crystal & symmetry & system & theory & remark & result \\
\hline
rhombohedral C4 Cl3 Co1 O4 Si1 & R3, #146 & at 4.5 GPa & LDA & doubtful & harmonic average of the effective mass of holes over crystal directions 5.982 m_0 \\
monoclinic Cd3 Pb1 S4 & Pm, #6 & +2.25% biaxial strain in the (001) plane, other dimensions held & PBEsol & - & harmonic average of the effective mass of holes over crystal directions 0.835 m_0; E_strained − E_unstrained 8.474 meV atom⁻¹; mean in-plane stress (negative in compression) 2.399 GPa \\
tetragonal As1 Ba2 Cd2 F2 Sb1 & P4mm, #99 & - & optB88-vdW & - & harmonic average of the effective mass of holes over crystal directions 0.332 m_0 \\
tetragonal As2 K1 Mg4 P1 & P4/mmm, #123 & - & TASK & - & harmonic average of the effective mass of holes over crystal directions 0.701 m_0 \\
triclinic C6H9N5Pd & P-1, #2 & - & r2SCAN+D3(BJ) & doubtful & harmonic average of the effective mass of holes over crystal directions 4.188 m_0 \\
triclinic C12H12Cl4N2Ni & P-1, #2 & on the lattice of C12H12Cl4N2Pd & HISS & doubtful & harmonic average of the effective mass of holes over crystal directions 2.232 m_0 \\
cubic Al1 H6 Li1 Rb2 & Fm-3m, #225 & - & r2SCAN & - & harmonic average of the effective mass of holes over crystal directions 0.705 m_0; median ħω of optical transitions 7.255 eV \\
orthorhombic Ca1 Hf3 O9 Pb2 & Cmmm, #65 & - & vdW-DF-cx & doubtful & harmonic average of the effective mass of holes over crystal directions 1.637 m_0 \\
oxide argyrodite Li6PO5Br & - & - & r2SCAN & doubtful & harmonic average of the effective mass of holes over crystal directions 2.702 m_0 \\
rhombohedral As1 Ca1 In1 Se1 & R3m, #160 & - & r2SCAN & doubtful & harmonic average of the effective mass of holes over crystal directions 0.230 m_0 \\
Sr2TaNbN2O4 & P4cc & at 7.5 GPa & r2SCAN+rVV10 & - & harmonic average of the effective mass of holes over crystal directions 0.493 m_0 \\
Bi4As2S3 & P-3m1 & - & mTASK & - & harmonic average of the effective mass of holes over crystal directions 0.351 m_0 \\
hexachlorobenzene (C6Cl6) & - & +0.5% biaxial strain in the (100) plane & rVV10 & doubtful & harmonic average of the effective mass of holes over crystal directions 3.018 m_0 \\
monoclinic Au2 Hg1 S1 Se3 Si1 & Cm, #8 & - & PBEsol & doubtful: it relaxed to a cell whose proportions differ from the given one's by over 8% & harmonic average of the effective mass of holes over crystal directions 0.454 m_0; median ħω of optical transitions 3.175 eV \\
argyrodite Li6PO5Cl & - & - & rSCAN & doubtful & harmonic average of the effective mass of holes over crystal directions 3.357 m_0 \\
triclinic F2 Ge1 H3 N1 O1 S1 & P-1, #2 & at 0.5 GPa & r2SCAN+D3(BJ) & doubtful & harmonic average of the effective mass of holes over crystal directions 4.571 m_0 \\
cubic krypton & Im-3m, #229 & - & rVV10 & doubtful & harmonic average of the effective mass of holes over crystal directions 1.647 m_0 \\
trigonal Cd4 Mg4 S7 Se1 & P3m1, #156 & - & TASK & - & harmonic average of the effective mass of holes over crystal directions 0.737 m_0 \\
orthorhombic C10H4F2O2Se & Pnma, #62 & - & r2SCAN+rVV10 & - & harmonic average of the effective mass of holes over crystal directions 6.455 m_0 \\
triclinic C18H12Br4 & P-1, #2 & - & rVV10 & doubtful & harmonic average of the effective mass of holes over crystal directions 0.491 m_0 \\
wolframite indium niobate & - & - & PBEsol & - & harmonic average of the effective mass of holes over crystal directions 1.946 m_0 \\
tetragonal As1 Au2 Ga1 Se4 & I-4, #82 & - & HSE06 & doubtful & harmonic average of the effective mass of holes over crystal directions 1.136 m_0 \\
rhombohedral Al8 As5 P1 Sb2 & R3m, #160 & +0.5% biaxial strain in the (11-20) plane & PBEsol & - & harmonic average of the effective mass of holes over crystal directions 0.270 m_0; E_strained − E_unstrained 0.491 meV atom⁻¹; mean in-plane stress (negative in compression) 0.690 GPa \\
rhombohedral Ga1 In3 S1 Se3 & R3m, #160 & +1.2% shear strain between [11-20] and [0001] & vdW-DF2 & - & harmonic average of the effective mass of holes over crystal directions 0.136 m_0 \\